DFT results

non-SCC DFTB (tight binding) predicts that rutile-type silicon(IV) oxide (uniaxially strained by +2% along [110], zero transverse strain) has a strain energy E_s of 6.217 meV/atom and a uniaxial stress (tension positive) of 12.88 GPa.
DFT-PBEsol gives AgNi in P3̄m1 a calculated electronic band gap of 0.00 eV.
PET-OMat-S (machine-learned potential) gives NaLi₂As in Fm3̄m a VRH shear modulus G of 24.05 GPa, a Hill-averaged Young's modulus of 58.19 GPa, a C11 of 58.71 GPa, a C12 of 20.78 GPa, a C44 of 28.19 GPa and a ν (Hill average) of 0.210.
LAK gives BaCuSF (barium copper sulfide fluoride) in P4/nmm an electron effective mass m* of 0.51 mₑ.
DFT-PBEsol predicts that TaAl in P4/mmm has an average volume per atom of 16.4 Å³/atom.
r²SCAN+D3(BJ) gives MgZn₂S₃ in P3m1 an electron effective mass m* of 0.22 mₑ.
PET-OMat-S (machine-learned potential) gives In₂AlPSb₂ in I4̄m2 a VRH shear modulus G of 24.32 GPa, a Hill-averaged Young's modulus of 62.40 GPa, a C11 of 88.18 GPa, a C12 of 20.12 GPa, a C13 of 36.53 GPa and a C33 of 68.71 GPa.
HSE06@PBE gives BeSO4 in I-4 a calculated electronic band gap of 9.20 eV.